| compound | system | method | remark | N_s↑ − N_s↓ in the atom's PAW sphere [electrons] | atomic p spin population (PAW sphere) [electrons] | on-site d spin population (PAW sphere) [electrons] |
|---|---|---|---|---|---|---|
| low-density a-InGaZnO4 (ρ = 5.24 g/cm³) | In atom (neighbours O at 2.11, 2.13, 2.13, 2.16 and 2.21 Å; nearest metal Zn at 3.02 Å; 6.9 Å from the defect) at an O vacancy holding one H (charge 0; as H on metal; the missing O was bonded to 2 Ga and 1 Zn; nearest metals Ga at 1.8 Å, Ga at 1.8 Å, In at 3.0 Å, Zn at 3.1 Å and Zn at 4.0 Å) | LAK on r2SCAN geometries | a learned potential made the glass; this form is never the stable one in HSE06 | 0.001 | 0.001 | 0.000 |